1. gaseous HCHO, name: formaldehyde: binary-encounter-Bethe (BEB) theory on G0W0 levels//ωB97X-D3(BJ) (remark: not checked against measurements) total cross section for ionization by electron impact at 100 eV 4.03 Å², total cross section for ionization by electron impact at 200 eV 3.40 Å², total cross section for ionization by electron impact at 500 eV 2.09 Å², total cross section for ionization by electron impact at 1000 eV 1.29 Å²
2. gaseous GeMe3(OH), name: hydroxytrimethylgermane: binary-encounter-Bethe (BEB) theory on G0W0 levels//ωB97X-D3(BJ) (remark: not checked against measurements) total cross section for ionization by electron impact at 100 eV 14.6 Å², total cross section for ionization by electron impact at 200 eV 11.5 Å², total cross section for ionization by electron impact at 500 eV 6.71 Å², total cross section for ionization by electron impact at 1000 eV 4.05 Å²
3. gaseous SiH(OMe)3, name: trimethoxysilane: binary-encounter-Bethe (BEB) theory on G0W0 levels//ωB97X-D3(BJ) (remark: not checked against measurements) total cross section for ionization by electron impact at 100 eV 17.0 Å², total cross section for ionization by electron impact at 200 eV 13.9 Å², total cross section for ionization by electron impact at 500 eV 8.35 Å², total cross section for ionization by electron impact at 1000 eV 5.11 Å²
4. gaseous CuCl2, name: copper dichloride: binary-encounter-Bethe (BEB) theory on G0W0 levels//ωB97X-D3(BJ) (remark: not checked against measurements) total cross section for ionization by electron impact at 100 eV 9.37 Å², total cross section for ionization by electron impact at 200 eV 7.92 Å², total cross section for ionization by electron impact at 500 eV 5.05 Å², total cross section for ionization by electron impact at 1000 eV 3.21 Å²